First-principles data

At the DFT (r2SCAN) level, BaSn3 (space group P63/mmc, #194) shows an interband ε2 (0.5 eV) of 34, an interband ε2 (0.75 eV) of 22, an interband ε2 (1 eV) of 13, an interband ε2 (1.25 eV) of 12, an interband ε2 (1.5 eV) of 14 and an interband ε2 (2 eV) of 19.
At the r2SCAN+rVV10 shifted to the HSE06 gap level, Ba2ZrSe2S2 (space group I4/mmm, #139) shows a refractive index at 589 nm (across c) of 3.17 and a refractive index at 589 nm (along c) of 3.20.
At the DFT (r2SCAN) level, La11Zn4Al9 (space group Cmmm, #65) shows a magnetic moment of 0.0 μB per atom.
At the r2SCAN+U level, FeVMoO7 (space group P-1, #2) shows an electron mass (at 47° from a) of 3.4 m_e, an electron mass (at 41° from c) of 12 m_e and an electron mass (at 35° from the normal to the ac plane) of 36 m_e.
According to DFT (r2SCAN), Ti12In3Bi (space group Pmmm) has a resistivity times mean free path along worst axis of 24.1 ×10⁻¹⁶ Ω m² and a spin polarisation of current of 26 %.
At the DFT (r2SCAN) level, Sc5MgPd4 (space group P4/mmm) shows a wavelength (dip in reflectance) of 440 nm and a reflectance (dip in reflectance) of 24 %.
According to r2SCAN+rVV10, UBiSb (space group P4/nmm, #129) has a states at the Fermi level of 0.51 per eV per atom.
According to r2SCAN+rVV10, C12H8Cl2N2 (space group P21/c, #14) has a nearest neighbours (C–H) of 1.08 Å, a nearest neighbours (N–N) of 1.26 Å, a nearest neighbours (C–C) of 1.38 Å and a nearest neighbours (C–Cl) of 1.74 Å.
According to r2SCAN+U+rVV10, Ag6MnBr12 (space group R-3) has a magnetic moment of 0.2 μB per atom.
At the DFT (r2SCAN) level, Sr2CaBiO6 (space group C2/m, #12) shows a nearest neighbours (Bi–O) of 2.08 Å, a nearest neighbours (Ca–O) of 2.28 Å and a nearest neighbours (Sr–O) of 2.49 Å.
At the DFT (r2SCAN) level, monoclinic PbTeO3 shows a calculated band gap of 3.6 eV.
At the DFT (r2SCAN) level, Ca2MgZn3Si4 (space group P-4m2, #115) shows a mean interband ε2 from 800 to 2500 nm of 11.
According to DFT (r2SCAN), TiCo4Au (space group F-43m, #216) has a nearest neighbours (Co–Co) of 2.36 Å, a nearest neighbours (Co–Au) of 2.79 Å and a nearest neighbours (Ti–Co) of 2.79 Å.
According to DFT (r2SCAN), Sr3Bi2V3O14 (space group P-1) has a calculated band gap with spin-orbit coupling of 0.00 eV.
According to r2SCAN+rVV10, Y6GeAs2Te3 (space group C2/m, #12) has a band centre from the Fermi level (filled shells, Te 5p) of -4.06 eV.
At the r2SCAN+rVV10 level, BaIrSi (space group P4/nmm, #129) shows a formation energy of -0.8 eV per atom.
At the r2SCAN+rVV10 level, Cs3Pb2Br4Cl3 (space group Imm2, #44) shows an electron mass (along c) of 0.10 m_e and an electron mass (along a) of 0.97 m_e.
At the DFT (r2SCAN) level, Sr2LaPt9 (space group R-3m, #166) shows a colour CIELAB (L*) of 81, a colour CIELAB (a*) of 0.00, a colour CIELAB (b*) of 4 and a colour CIELAB (C*) of 4.
At the DFT (r2SCAN) level, Sc2IrAl3 (space group P63/mmc, #194) shows an interband ε2 (3 eV) of 12 and an interband ε2 (5 eV) of 9.2.
According to DFT (r2SCAN), Fe2Rh6B (space group Fm-3m) has a mean Bader charge (Fe) of 0.83 e, a mean Bader charge (Rh) of -0.33 e and a mean Bader charge (B) of 0.30 e.
According to r2SCAN+U, AgCuRhO4 (space group Imma, #74) has a states at the Fermi level per eV per atom of its element (Ag 4d) of 0.39, a states at the Fermi level per eV per atom of its element (Cu 3d) of 0.12, a states at the Fermi level per eV per atom of its element (Rh 4d) of 1.12 and a states at the Fermi level per eV per atom of its element (O 2p) of 0.34.
According to DFT (r2SCAN), YPd5Ge2 (space group Immm) has an elastic constant (C11) of 172 GPa, an elastic constant (C12) of 112 GPa, an elastic constant (C13) of 118 GPa, an elastic constant (C22) of 258 GPa, an elastic constant (C23) of 120 GPa and an elastic constant (C33) of 187 GPa.
According to r2SCAN+rVV10, CdIn2SnAs4 (space group I-42m, #121) has a bulk modulus of 59 GPa.
According to DFT (r2SCAN), Ca2RuZn6 (space group P-3m1, #164) has a shear modulus of 28.6 GPa, a Young's modulus of 75.4 GPa, a Poisson ratio of 0.32, a density of 5.91 g/cm³, a hydrostatic bulk modulus of 69.6 GPa and a universal anisotropy index of 1.7.
According to r2SCAN+rVV10, C28H30N4NiO8 (space group P-1, #2) has a volume of 9 Å³ per atom.
According to DFT (r2SCAN), La3Ir2Si4 (space group C2/m, #12) has an absorption of a small sphere in water (400 to 700 nm) of 15 μm²/μm³ and an absorption of a small sphere in water (700 to 1350 nm) of 5.5 μm²/μm³.
At the DFT (r2SCAN) level, Ba8MgIn2 (space group Immm, #71) shows a mean Bader charge (Ba) of 0.77 e, a mean Bader charge (Mg) of -1.70 e and a mean Bader charge (In) of -2.24 e.
According to DFT (r2SCAN), Ac2TiN3H (space group Immm, #71) has an electrons per atom (filled shells, Ac 6d) of 1.4, a band centre from the valence band top (filled shells, Ac 6d) of -2.49 eV, an electrons per atom (filled shells, Ac 5f) of 0.4, a band centre from the valence band top (filled shells, Ac 5f) of -2.21 eV, an electrons per atom (filled shells, Ti 3d) of 2.3 and a band centre from the valence band top (filled shells, Ti 3d) of -2.81 eV.
According to r2SCAN+rVV10, C10H13NaO9 (space group P-1, #2) has an energy above hull of 167 meV/atom, a cohesive energy of 4.78 eV/atom and a density of 1.72 g/cm³.
At the DFT (r2SCAN) level, CaScPu2O8 (space group Pmmn, #59) shows an effective density of valence states at 300 K of 1.2e+21 per cm³, a distance to the next valence band of its spin of 0.00 eV and a distance to the valence top of the other spin of 0.92 eV.
At the DFT (r2SCAN) level, YAgGa6 (space group P4/mmm, #123) shows a wavelength (dip in reflectance) of 620 nm and a reflectance (dip in reflectance) of 62 %.
According to DFT (r2SCAN), YTi2Sn (space group Cmcm, #63) has a states at the Fermi level of 0.47 per eV per atom.